{"compound": "Ba2OsGaO6", "space_group": "Fm-3m", "method": "HSEsol", "remark": "not the ground state", "magnetic moment [μB/atom]": 0.30}
{"compound": "gamma′-Ni4N", "method": "GGA-PBEsol", "magnetic moment [μB/atom]": 0.27}
{"compound": "spinel CdCr2S4", "space_group": "Fd-3m", "system": "spins ferromagnetic", "measured": "CdCr2S4 (spinel, Fd-3m): saturation moment per atom = 0.86 μB", "method": "LDA+U", "magnetic moment [μB/atom]": 0.86}
{"compound": "WVO4", "space_group": "P2_1/c, no. 14", "system": "(001)-layered antiferromagnetic order", "method": "LDA+U", "magnetic moment [μB/atom]": 0.00}
{"compound": "Mn5FeSn2", "space_group": "Amm2", "system": "-1.2% biaxial strain in the (010) plane", "method": "rev-vdW-DF2", "magnetic moment [μB/atom]": 1.25}
{"compound": "CrTa2CN2", "space_group": "Imm2, no. 44", "method": "GGA-PBEsol", "magnetic moment [μB/atom]": 0.22}
{"compound": "spinel CuCrTiS4", "space_group": "Imma, no. 74", "method": "DFT-LDA", "magnetic moment [μB/atom]": 0.42}
{"compound": "CrSiTe3", "system": "nanosheet, isotropic in-plane strain of +1%", "method": "GGA-PBE", "magnetic moment [μB/atom]": 0.60}